Calculated properties

When the chlorine-on-oxygen substitutional defect in amorphous indium-gallium-zinc oxide (In:Ga:Zn molar ratio of 4:2:3) (at an O site originally bonded to In at 2.10 Å, In at 2.11 Å, In at 2.18 Å, Fermi level at the conduction band minimum, against ½Cl2 and ½O2) is calculated with HSE06 (relaxed in HSE06) (remark: a learned potential made the glass; not checked against measurements; one site in one model; may include the glass's own relaxation), the defect formation energy E^f[X^q] for q = -1 is 2.63 eV.
When atomic H adsorbed on Ru(10-15) precovered with 1.8 (Cp) per nm² (1.69 nm² cell) is calculated with optB88-vdW//rev-vdW-DF2 (remark: the same calculation in rev-vdW-DF2 missed its lab check on clean surfaces), the E_form (ref. H2(g)) is -0.58 eV.
When N(CH3)2* on C-precovered Mo(321), 7.2 C nm⁻² (1.67 nm² cell) is calculated with rev-vdW-DF2 (remark: this method missed its lab check on clean surfaces; the surface itself rearranges), the formation energy referenced to gas-phase CH4, NH3 and H2 is -0.42 eV.
We ran HISS on interstitial O2 in amorphous In-Ga-O (In:Ga = 1:5) (at a site beside a void where it rests at charge 0 as a triplet O2 molecule, with O bonded to In at 2.55 Å, and O bonded to no metal, Fermi level at the conduction band minimum, against O2 gas) (remark: a learned potential made the glass; not checked against measurements, and a related check on crystals missed; without dispersion; one site in one model; includes a lasting rearrangement of the glass) and found that its defect formation energy E^f[X^q] for q = 0 is 1.38 eV.
When C2H5 adsorbed on Al-terminated Ni2Al3(10-11) is calculated with rev-vdW-DF2 (remark: this method missed its lab check), the ΔE_form (ref. CH4(g) and H2(g)) is 0.47 eV.
When Al(CH3)2Cl2 adsorbed on the Al/Cu-terminated (101) surface of θ-CuAl2 is calculated with RPBE//rev-vdW-DF2 (remark: the same calculation in rev-vdW-DF2 missed its lab check), the formation energy ΔEf with respect to solid aluminum and gaseous CH4, HCl and H2 is -1.17 eV.
When interstitial O at the interfaces of SiO2 on both polar surfaces of Al0.25Ga0.75N (0.5 Å into the amorphous SiO2 from interface 2, the N face, (000-1), of Al0.25Ga0.75N against SiO2, bonded to 1 Ga + 1 Si at charge +2, bonded to 1 Ga + 1 Si at charge -2, Fermi level at the VBM of Al0.25Ga0.75N, against O2 molecules) is calculated with HISS (remark: one site in one model; its depth differs with its charge; not checked against measurements), the E^f (q = -1) is 3.85 eV.
When RhCl* on Si-terminated RhSi(011) (MnP prototype, b < a < c) at a preadsorbed Si coverage of 15.2 nm⁻² (1.58 nm² cell) is calculated with r²SCAN+rVV10//rev-vdW-DF2 (remark: the same calculation in rev-vdW-DF2 missed its lab check on clean surfaces; the surface itself rearranges), the formation energy relative to Rh(s), HCl(g) and H2(g) is -1.90 eV.
We ran HSE on substitutional titanium (Ti_Ga) near the interface in an amorphous HfO2-on-InGa3Zn2O8 stack, both layers amorphous (0.5 Å into the amorphous InGa3Zn2O8 from interface 2, at a site bonded to 4 O, Fermi level at the VBM of amorphous InGa3Zn2O8, against hcp Ti and α-Ga) (remark: one site in one model; includes a wider rearrangement of the stack; not converged with the cell's size; a hybrid's energy for a metal is a doubtful reference; not checked against measurements) and found that its E^f (q = +1) is -5.97 eV and its E^f (q = 0) is -2.26 eV.
When Cl_i in a-In-Ga-Zn-O (In:Ga:Zn = 3:2:1) (at a site where it rests at charge -1 as a chloride ion, with Cl bonded to In at 2.48 Å, In at 2.60 Å, In at 2.77 Å, Fermi level at the conduction band minimum, against ½Cl2) is calculated with HSE (remark: a learned potential made the glass; not checked against measurements; one site in one model), the defect formation energy E^f[X^q] for q = -1 is -0.49 eV.
We ran r²SCAN on interstitially incorporated O close to where the SiO2 film meets the 4H-SiC(1-100) substrate (0.1 Å into the amorphous SiO2 from interface 2, bonded to 3 Si at charge +2, bonded to 2 Si at charge -2, Fermi level at the VBM of 4H-SiC, against O2 molecules) (remark: one site in one model; not checked against measurements) and found that its E^f (q = 0) is -1.35 eV.
When CH3CHCHCH2 on Ir(100) is calculated with rev-vdW-DF2 (remark: this method missed its lab check), the ΔE_form (ref. CH4(g) and H2(g)) is 1.72 eV.
When a near-interface oxygen vacancy in the a-Al2O3/ZnO(11-20) stack (2.1 Å into the amorphous Al2O3 from interface 1, at a site bonded to 3 Al, Fermi level at the VBM of ZnO, against O2 molecules) is calculated with HISS (remark: one site in one model; not checked against measurements), the E^f (q = 0) is 6.84 eV.
When cyclo-CH(SiI)CHCHCHCH/Ti5Si3(0001) (Si/Ti termination) is calculated with RPBE//rev-vdW-DF2 (remark: the same calculation in rev-vdW-DF2 missed its lab check; the program warned about an electronic state; some starts fell apart, so it may be short-lived), the formation energy ΔEf with respect to gaseous HI, SiH4, CH4 and H2 is 5.25 eV.
When Cl_i in a-In-Ga-Zn-O (In:Ga:Zn = 10:1:1) (at a site where it rests at charge -1 as a chloride ion, with Cl bonded to In at 2.64 Å, In at 2.72 Å, In at 2.94 Å, Fermi level at the conduction band minimum, against ½Cl2) is calculated with DD-PBE0 (remark: a learned potential made the glass; not checked against measurements; one site in one model; includes a lasting rearrangement of the glass), the defect formation energy E^f[X^q] for q = -1 is -0.99 eV.
When adsorbed CH2CHC on Si-terminated Mo5Si3(110) is calculated with RPBE//rev-vdW-DF2 (remark: the same calculation in rev-vdW-DF2 missed its lab check), the ΔE_form (ref. CH4(g) and H2(g)) is 3.93 eV.
When Co(CH3NC(CH3)NCH2)(Me-amd) adsorbed on Co/Si-terminated CoSi2(110) (Me-amd: N,N'-dimethylacetamidinate) is calculated with rev-vdW-DF2 (remark: this method missed its lab check), the formation energy ΔEf with respect to solid cobalt and gaseous CH4, NH3 and H2 is 7.11 eV.
We ran HSE on interstitial O near the interface of HfO2 on GaN(0001) (0.3 Å into the GaN from interface 1, the Ga face, (0001), of GaN against HfO2, bonded to 1 Ga + 1 N at charge 0, bonded to 1 Ga + 2 Hf at charge -2, Fermi level at the VBM of GaN, against O2 molecules) (remark: one site in one model; not checked against measurements) and found that its E^f (q = 0) is 0.57 eV.
We ran HISS on an oxygen vacancy close to the interface between amorphous SiO2 and (010) β-Ga2O3 (5.3 Å into the β-Ga2O3 from interface 1, at a site bonded to 3 Ga, Fermi level at the VBM of β-Ga2O3, against O2 molecules) (remark: one site in one model; not checked against measurements) and found that its E^f (q = +2) is -2.16 eV, its E^f (q = +1) is 1.81 eV and its E^f (q = 0) is 5.03 eV.
We ran r²SCAN on P on In's site near the interface of Al2O3 on In-terminated InP(001) (8.6 Å into the InP from interface 2, the lower cation-terminated (001) face of InP against Al2O3, at a site bonded to 4 P, Fermi level at the VBM of InP, against black P and tetragonal In) (remark: one site in one model; not checked against measurements) and found that its E^f (q = +2) is 1.37 eV, its E^f (q = +1) is 1.99 eV, its E^f (q = 0) is 2.80 eV and its E^f (q = -1) is 4.19 eV.
We ran rev-vdW-DF2 on H* on Br-precovered, Al/Sc-terminated Al3Sc(111) (8.6 Br/nm²) (1.16 nm² cell) (remark: this method missed its lab check on clean surfaces) and found that its E_form (ref. H2(g)) is -0.26 eV and its coverage-induced change in adsorption energy from the clean surface (positive if weaker) is 0.17 eV.
When interstitial O2 in amorphous In-Zn-O (In:Zn = 1:2) (mean over sites beside voids, Fermi level at the conduction band minimum, against O2 gas) is calculated with HISS (remark: a learned potential made the glass; not checked against measurements, and a related check on crystals missed; without dispersion), the defect formation energy E^f[X^q] for q = 0 is 1.50 eV.
When SiH3SiHSiH3 adsorbed on the Si-terminated Mo3Si(110) surface pre-covered by 14.8 F nm⁻² (1.35 nm² cell) is calculated with rev-vdW-DF2 (remark: this method missed its lab check on clean surfaces; the surface itself rearranges; the layer rearranges into a lower form than its reference; may include a further rebuilding of the surface), the ΔE_form (ref. SiH4(g) and H2(g)) is 0.11 eV.
We ran optB88-vdW//rev-vdW-DF2 on SiF3 on Si-terminated tetragonal WSi2(112) with 14.5 preadsorbed Si atoms/nm² (1.24 nm² cell) (remark: the same calculation in rev-vdW-DF2 missed its lab check on clean surfaces; an adsorbed state may be short-lived; the search may have missed a lower arrangement of the layer) and found that its formation energy referenced to gas-phase HF, SiH4 and H2 is -4.90 eV and its coverage-induced change in adsorption energy from the clean surface (positive if weaker) is -0.05 eV.